Computed values

Calculations on Hf4Ta4Te3Se [I4mm] with r2SCAN-L yield a mean density of states in a window of roughly ±0.4 eV centred on EF of 0.589 states/eV per atom.

Calculations on BaCuMnSe3 [Cmcm] with HSE06 yield a mean density of states in a window of roughly ±0.4 eV centred on EF of 0.335 states/eV per atom, a spin polarisation in the vicinity of the Fermi level of 81.99 % and a highest spin magnetic moment among all atomic sites of 4.413 Bohr magnetons.

With TM, we obtain for YScIr6B [F-43m] a mean density of states in a window of roughly ±0.4 eV centred on EF of 0.483 states/eV per atom.

With MGGAC, we obtain for SrMgAlSn2 [I-4m2] a mean density of states in a window of roughly ±0.4 eV centred on EF of 0.326 states/eV per atom.

Calculations on the (001) surface of Ca4Ir [I41/amd] (6.1 Å film) with vdW-DF3-opt2 yield a mean density of states in a window of roughly ±0.4 eV centred on EF of 0.694 states/eV per atom.

With HSEsol, we obtain for a Sb-on-Al substitution (SbAl) in MoSi2-type Au2Al [I4/mmm] (substitution level 1/9) a mean density of states in a window of roughly ±0.4 eV centred on EF of 0.228 states/eV per atom.

Calculations on YRuCo2Ga4 [R-3m] with BEEF-vdW yield a mean density of states in a window of roughly ±0.4 eV centred on EF of 0.594 states/eV per atom.

Calculations on an As-on-Se substitution (As_Se) (next to 1 V and 2 Zr) in ZrVSe4 [P2/m] (with 25% arsenic) with LDA yield a mean density of states in a window of roughly ±0.4 eV centred on EF of 0.577 states/eV per atom, a total magnetic moment per cell of 0.000 Bohr magnetons and a highest spin magnetic moment among all atomic sites of 0.000 Bohr magnetons.

Calculations on a Pd-on-Pt substitution (PdPt) (site 2 of 2) in Pt3Ni5 [C2/m] (substitution level 1/9) with HSE06 (remark: doubtful: the cells may be in different spin or electronic states, so their differences needn't come from the stated change) yield a mean density of states in a window of roughly ±0.4 eV centred on EF of 0.274 states/eV per atom, a spin polarisation in the vicinity of the Fermi level of -6.54 %, a total magnetic moment per cell of 16.55 Bohr magnetons and a highest spin magnetic moment among all atomic sites of 1.204 Bohr magnetons.

With HISS, we obtain for a Zn-on-Al substitution (ZnAl) in inverse perovskite Ce3AlC (substitution level 1/8) a mean density of states in a window of roughly ±0.4 eV centred on EF of 0.489 states/eV per atom, a spin polarisation in the vicinity of the Fermi level of -2.39 % and a highest spin magnetic moment among all atomic sites of 0.944 Bohr magnetons.

With r2SCAN+SOC, we obtain for Au3Cu7Ga4 [P-1] a mean density of states in a window of roughly ±0.4 eV centred on EF of 0.286 states/eV per atom.

Calculations on neutral H in an interstitial position (H_i) in Ti5In2 [C2/m] (28-atom simulation cell) with WC yield a mean density of states in a window of roughly ±0.4 eV centred on EF of 1.108 states/eV per atom.

Calculations on a P-on-N substitution (PN) in YZr4N4 [I4/m] (substitution level 1/16) with r2SCAN yield a mean density of states in a window of roughly ±0.4 eV centred on EF of 0.336 states/eV per atom.

With r2SCAN+rVV10, we obtain for a neutral Pd vacancy (11-fold site) in Pd6Sb2P [P31m] (27-atom cell) a mean density of states in a window of roughly ±0.4 eV centred on EF of 0.479 states/eV per atom.

Calculations on a Zn-on-Al substitution (ZnAl) (4-fold site) in La2Pt4Al3Sn [P-4m2] (with 6.67% zinc) with r2SCAN-L yield a mean density of states in a window of roughly ±0.4 eV centred on EF of 0.585 states/eV per atom.

With vdW-DF2, we obtain for an Al-on-Zn substitution (AlZn) (next to 3 Pt and 5 Zn) in Ca3Pt4Zn7 [P-1] (substitution level 1/14) a mean density of states in a window of roughly ±0.4 eV centred on EF of 0.391 states/eV per atom.

Calculations on La9Ru4In5 [I4/mmm] with vdW-DF-C09 yield a mean density of states in a window of roughly ±0.4 eV centred on EF of 0.773 states/eV per atom.

With PBEsol, we obtain for a neutral Ni vacancy (10-fold site) in YTa2Ni9 [R-3m] (36-atom cell) a mean density of states in a window of roughly ±0.4 eV centred on EF of 1.024 states/eV per atom.

Calculations on a neutral Al-site vacancy (VAl) in Zr2Pd2Ag2InAl [P-4m2] (32-atom simulation cell) with WC yield a mean density of states in a window of roughly ±0.4 eV centred on EF of 0.482 states/eV per atom.

Calculations on Pt2Ni3Si2 [C2/m] with AM05 yield a mean density of states in a window of roughly ±0.4 eV centred on EF of 0.542 states/eV per atom.

Calculations on P substituting for S (site 1 of 4) in TaSn3S8 [P2/m] (1 in 16) with HSE06+D3(BJ) yield a mean density of states in a window of roughly ±0.4 eV centred on EF of 0.215 states/eV per atom.

With HISS, we obtain for Mg8FePt11Pd8 [Cm] a mean density of states in a window of roughly ±0.4 eV centred on EF of 0.323 states/eV per atom, a spin polarisation in the vicinity of the Fermi level of -5.01 % and a highest spin magnetic moment among all atomic sites of 3.601 Bohr magnetons.

With PBEsol, we obtain for Cd substituting for Mg (12-fold site) in Mg2Ge [P4/nmm] (1 in 16) a mean density of states in a window of roughly ±0.4 eV centred on EF of 0.271 states/eV per atom.

Calculations on Y2FeCo3 [P63/mmc] with HSE06 yield a mean density of states in a window of roughly ±0.4 eV centred on EF of 0.467 states/eV per atom, a spin polarisation in the vicinity of the Fermi level of -25.52 % and a highest spin magnetic moment among all atomic sites of 2.939 Bohr magnetons.